Computed values

* AgPd2Zn in Fm-3m, cubic, input cell with Fm-3m symmetry: PBEsol average volume per atom 14.7 Å³ per atom
* Ta3MoN2 in P3m1, trigonal, (0001) plane strained biaxially by -3%: HSE06 average volume per atom 12.7 Å³ per atom
* YHBrI in P-3m1: optB88-vdW K0 33 GPa
* Cd4Hg2S5Se in P3m1, trigonal: r²SCAN calculated band gap 0.32 eV
* Cu2InSn in Pmc21, orthorhombic: PBEsol energy difference ΔE with respect to the Pmmn phase 29.11 meV atom⁻¹
* MoP2 in Cmc21, orthorhombic, (001) plane strained biaxially by +0.8%: PBEsol DOS near EF (about ±0.2 eV) 0.172 states/eV per atom, strain energy 2.224 meV atom⁻¹, direction-averaged in-plane stress σip (positive for tension) 3.042 GPa
* ZrGeSeTe3 in Cmc21: r2SCAN+D3(BJ) electron effective mass m* 0.43 m_e
* BaCaMn4As4 in Pm: HSE06 (remark: not the ground state; doubtful: it includes the strain energy of another functional's geometry) formation energy from the elements -0.43 eV/atom
* Hf4ZrSe8Te2 in P3m1, trigonal, under 8 GPa pressure: r2SCAN+rVV10 DOS near EF (about ±0.4 eV) 0.175 states/eV per atom
* cubic CuZrF6 in Fm-3m, cubic: SevenNet-0 (machine-learned potential) (remark: doubtful: it includes the strain energy of another functional's geometry) formation energy from the elements -2.79 eV/atom
* MnB4 in Immm, +1.5% biaxial strain in the (001) plane, other dimensions held: OFR2 magnetic moment 0.12 μ_B/atom
* ZrCoNi6 in P4/mmm, tetragonal: PBEsol lowest zone-center optical phonon frequency (negative if imaginary) 136.8 1/cm